DFT results

[transition-state theory on rev-vdW-DF2//r²SCAN+rVV10] amorphous InGaZnO4 with 6.9 OH per nm², reaction O-Ga(NMe2)2* + H2O → O-Ga(NMe2)(OH)* + HNMe2 (co-reactant's ligand exchange; following O-H* + Ga(NMe2)3 → O-Ga(NMe2)2* + HNMe2; the grafted Ga is bonded to one O and one OH of the surface), 1.16 nm² cell (remark: r2SCAN+rVV10 missed its lab check on barriers; a higher saddle may lie on the way; a lower path may exist; one patch of a glass that a learned potential made): log10 of the rate in s⁻¹ per unoccupied site for gas-phase reactant at 1 Torr crossing the barrier at 100 °C = 1.6, log10 of the rate in s⁻¹ per unoccupied site for gas-phase reactant at 1 Torr crossing the barrier at 200 °C = 1.8, log10 of the rate in s⁻¹ per unoccupied site for gas-phase reactant at 1 Torr crossing the barrier at 300 °C = 2.0, log10 of the rate in s⁻¹ per unoccupied site for gas-phase reactant at 1 Torr crossing the barrier at 400 °C = 2.1, log10 of the rate constant in s⁻¹ from the adsorbed state at 100 °C = 5.0, log10 of the rate constant in s⁻¹ from the adsorbed state at 200 °C = 6.6
[rev-vdW-DF2] one Pd atom on free-standing pristine monolayer 1H-NbS2 (remark: not checked against measurements): through-sheet diffusion barrier from where the atom lands = 2.92 eV